| Crystal | System | Theory | Remark | Result |
|---|---|---|---|---|
| added Rb atom in a-SiN:H (H content 20 at.%) | net charge +1, mean of the cells | r2SCAN meta-GGA | the glass is a bond-switching model; the guest binds to a flaw of the glass in some cells | Bader charge of rubidium (Rb) at the beginning of the diffusion hop 0.83 e; total magnetic moment in the initial state of migration 0 Bohr magnetons; first-neighbor distance of Rb at the starting point of the migration path 2.58 Å; host strain energy at the start of the migration path 0.54 eV |
| extra Rb atom in fluorosilicate glass (SiOF) with 7% F | charge state +1, ground-state site in each structural model, averaged over models | r2SCAN meta-GGA | the glass is a bond-switching model | QTAIM charge of Rb 0.94 e; total magnetization 0 Bohr magnetons |